PET-MAD-S 1.6 (machine-learned potential) gives In2Al4N5P in P3m1 a volume of 13.4 Å³ per atom.